Computed values

SOGGA predicts that the hafnium zirconium sulfide Hf$_{2}$ZrS$_{6}$ (Cm, no. 8) (+2% uniaxial strain along [100], other dimensions held) has an elastic strain energy of 3.264 meV per atom and an applied uniaxial stress (σ > 0 for tension) of 2.524 GPa.